{"compound": "TiGeO4", "space_group": "I4_1md, tetragonal", "method": "MACE-MPA-0 (machine-learned potential)", "remark": "doubtful: the cell and its end members may not have kept one structure", "energy of mixing from GeO2 and TiO2 in the P42/mnm structure [meV/atom]": 19.82}